{"compound": "In3AlN3As", "space_group": "Pm", "system": "point defect Te(As), 1 in every 4 substituted", "method": "r2SCAN+D3(BJ)", "substitutional energy [eV]": 0.90}
{"compound": "ordered W0.6Mo0.4", "space_group": "R-3m", "system": "(0001) slab, d_slab = 13.6 Å", "method": "WC", "electron work function [eV]": 3.81}
{"compound": "Cu2Cr3TaS8", "space_group": "P2/m", "system": "Co substituting for Cu, 1 in 4", "method": "PBEsol", "remark": "not the ground state; doubtful", "substitutional energy [eV]": -0.25}
{"compound": "RhCo3Pt2", "space_group": "P-3m1", "method": "PET-OMat-S (machine-learned potential)", "volume per atom [Å³ per atom]": 13.3}
{"compound": "vanadium(IV) oxyfluoride", "space_group": "P2_1/c", "system": "point defect N(O), 1 in every 8 substituted", "method": "PBEsol+U", "remark": "doubtful", "calculated maximum gap around the Fermi energy [eV]": 1.620}
{"compound": "Dy2CuGa", "space_group": "P4/mmm", "system": "(110) slab, d_slab = 4.9 Å", "method": "PBEsol", "remark": "not the ground state", "electronic density of states near the Fermi level (within about 0.2 eV) [states/eV per atom]": 4.265, "near-EF spin polarization [%]": -70.03}
{"compound": "SrPdAuAs2", "system": "(100) surface slab, ≈9-Å-thick layer with the outermost Au substituted by Cu, indices in the ordered crystal's lattice basis", "method": "HSE06", "electronic density of states near the Fermi level (within about 0.2 eV) [states/eV per atom]": 0.289}
{"compound": "calcium ferrate(IV)", "space_group": "Pnma", "system": "neutral point defect V(O) (4-fold site), 40 atoms per supercell", "method": "PBEsol", "electronic density of states near the Fermi level (within about 0.4 eV) [states/eV per atom]": 0.380, "near-EF spin polarization [%]": -38.73, "net magnetic moment of the simulation cell (spin only) [μB]": 25.3, "max. atomic spin moment ms [μB]": 2.751}
{"compound": "Sr3MnNi2O9", "space_group": "P-3m1", "method": "PBEsol", "electronic density of states near the Fermi level (within about 0.4 eV) [states/eV per atom]": 0.962, "near-EF spin polarization [%]": 29.36, "max. atomic spin moment ms [μB]": 1.690}
{"compound": "LaRhSi2", "space_group": "Cmcm", "system": "(001) slab, d_slab = 8.4 Å", "method": "r2SCAN", "electronic density of states near the Fermi level (within about 0.2 eV) [states/eV per atom]": 0.529}
{"compound": "cupric molybdate-III", "space_group": "P-1", "system": "point defect C(O) (next to 2 Cu and 1 Mo), 1 in every 16 substituted", "method": "PBEsol", "remark": "not the ground state", "unit-cell parameter a [Å]": 4.686, "cell parameter along the b axis [Å]": 4.868, "lattice parameter c [Å]": 5.857, "⟨d⟩ from the doped site to its 3 NNs [Å]": 1.947, "ΔV_atom/V_atom [%]": 0.234}
{"compound": "Sb2Se2Te", "space_group": "R-3m", "system": "point defect Li(Sb), 1 in every 26 substituted", "method": "r2SCAN", "remark": "doubtful: it includes the strain energy of another functional's geometry", "substitutional energy [eV]": -1.13}
{"compound": "Sr3HfGe2O9", "space_group": "P-3m1", "system": "point defect Bi(Ge), 1 in every 6 substituted", "method": "DD-r2SCANH", "calculated maximum gap around the Fermi energy [eV]": 2.440, "calculated energy gap between occupied and unoccupied states [eV]": 1.614, "net magnetic moment of the simulation cell (spin only) [μB]": 1, "max. atomic spin moment ms [μB]": 0.189}
{"compound": "MnGaGe", "space_group": "P4/nmm", "system": "As substituting for Ga, 1 in 8", "method": "HSE06", "electronic density of states near the Fermi level (within about 0.4 eV) [states/eV per atom]": 0.323, "near-EF spin polarization [%]": -29.96, "net magnetic moment of the simulation cell (spin only) [μB]": 24.62, "max. atomic spin moment ms [μB]": 3.398}
{"compound": "pyrite-type SiN2", "system": "point defect As(N), 1 in every 16 substituted", "method": "r2SCAN", "calculated maximum gap around the Fermi energy [eV]": 3.706, "calculated energy gap between occupied and unoccupied states [eV]": 3.706}
{"compound": "Ag2BaFeV2O8", "space_group": "P-3m1", "method": "HSE06", "magnetic moment [μB/atom]": 0.29}